Calculated properties

TiRh2Al3 [P4/mmm] was studied in DFT-r2SCAN, where its mean atomic volume equals 14 A^3/atom.
The (001) facet of orthorhombic HgSe (mercury selenide) [Pmmn] (6.4 Å thick layer) was studied in PET-OMAD-S (machine-learned potential), where its E_surf equals 0.3 J/m^2.
Within DFT-PBEsol, the (100) facet of tetragonal BaBiS2F [P4/nmm] (10.5 Å thick layer) (remark: doubtful: the gap is so narrow that the bands may be crossed or inverted) is found to have a calculated lowest direct bandgap of 0.446 eV.
Within PBEsol+SOC, Ni_{N} in cubic AgBC4N4 [P-43m] (1/16 substitution) is found to have a cell spin magnetic moment of 1.002 Bohr magnetons, a max. atomic spin moment m_s of 0.306 Bohr magnetons and a magnitude of the largest atomic orbital magnetic moment of 0.301 Bohr magnetons.
The (110) facet of monoclinic intermetallic PdNi2Sn4 [C2/m] (7.8 Å thick layer) was studied in r2SCAN+rVV10, where its vacuum work function equals 4.7 eV.
The (10-10) surface of Ti3Ni3GeSi2 [P-62m] (10.5 Å film) was studied in DFT-r2SCAN, where its mean nearest-neighbour distance equals 2.402 Å, its vertical distance between the film's topmost and bottommost nuclei equals 9.438 Å and its minimum interatomic distance equals 2.299 Å.
Within DFT-r2SCAN, F substituting for O in ilmenite NiTiO3 [R-3] (1 in 24) (remark: not the ground state) is found to have a cell spin magnetic moment of 15 Bohr magnetons and a max. atomic spin moment m_s of 1.642 Bohr magnetons.
The (100) facet of tetragonal Hf2ZrC3 (hafnium zirconium carbide) [I4/mmm] (9.8 Å thick layer) was studied in DFT-HSE06, where its calculated E_g equals 0.0 eV.
Sc2RuBi [P4/mmm] was studied in DFT (LDA) (remark: doubtful), where its mean density of states in a window of roughly ±0.2 eV centred on E_F equals 0.302 states/eV per atom and its avg. Fermi velocity v_F equals 6.325 10⁵ m/s.
Se substituting for Te in PdTe [R-3m] (1 in 14) was studied in SOGGA, where its mean density of states in a window of roughly ±0.4 eV centred on E_F equals 0.510 states/eV per atom.
Within DFT-r2SCAN, the (100) facet of orthorhombic Au4ZnGe (gold zinc germanide) [Fddd] (9.4 Å thick layer) (remark: doubtful: it includes the strain energy of another functional's geometry) is found to have an E_surf of 0.5 J/m^2.
The (11-20) facet of hexagonal SrHOCl [P63mc] (8.2 Å thick layer) was studied in DFT-HSE06, where its calculated lowest direct bandgap equals 5.723 eV.
A (11-20) thin film of KIrF6 (potassium iridium fluoride) (ca. 8 Å thick, in the ordered crystal's own setting, outermost F sites occupied by Br) was studied in DFT-r2SCAN (remark: doubtful: the cells may be in different spin or electronic states, so their differences needn't come from the stated change), where its E_vac − E_CBM equals 5.8 eV.
Va_{V}^{0} in rhombohedral VMoF6 (vanadium molybdenum fluoride) [R-3] (32-atom supercell, referenced to the pure elements) was studied in DFT-r2SCAN, where its E_form equals 5.4 eV.
Within SevenNet-l3i5 (machine-learned potential), hexagonal Sc6PdSi2 (scandium palladium silicide) [P-62m] is found to have a G_Hill of 25.46 GPa, a Young's modulus (Voigt–Reuss–Hill average) of 69.74 GPa, a C11 of 121.0 GPa, a C12 of 71.42 GPa, a C13 of 80.46 GPa and a C33 of 99.27 GPa.
The (110) surface of Zr2ZnIn [P4/mmm] (6.4 Å film) was studied in DFT-PBEsol (remark: doubtful), where its mean density of states in a window of roughly ±0.2 eV centred on E_F equals 1.089 states/eV per atom.